DFT results

According to DFT (PBEsol), the band of the rock of CH3 bonded to C (the 3rd highest in wavenumber of 5 such; one mode per cell) at the reacting site after the step O-HfCl3* + tBuOH → O-HfCl2(OtBu)* + HCl (earlier: HfCl4 binds at O-H and loses Cl as HCl) on α-cristobalite SiO2(101) slab bearing 4.9 single silanols (≡Si-OH) per square nanometer of surface (lateral cell size 1.6 nm²) (remark: such values missed their lab check in r2SCAN+rVV10; the product may have lower forms) has a harmonic vibrational frequency of 912 1/cm.